DFT results

brucite (Mg(OH)₂) by HSE → theoretical least direct gap 6.22 eV
NbMoOsPt (#25) by LDA → net magnetic moment 0.0 μB/atom
Li2CaAs2 (I4/mmm) by r²SCAN → net magnetic moment 0.0 μB/atom
Ag2ZnSnS4 (Pna21) by r2SCAN+rVV10 → net magnetic moment 0.0 μB/atom
alpha-ZrNI (Pmmn) by rev-vdW-DF2 → volume 24 Å³/atom
LiTiSi (P4/nmm) by r²SCAN → formation energy -0.4 eV/atom
LiPdH (P4/mmm) by r²SCAN → density 6.27 g/cm³, energy above competing phases 17 meV/atom, cohesive energy 3.07 eV/atom, states at Fermi level 0.14 per eV per atom
KScO₂ (#166) by r²SCAN → formation energy -3.0 eV/atom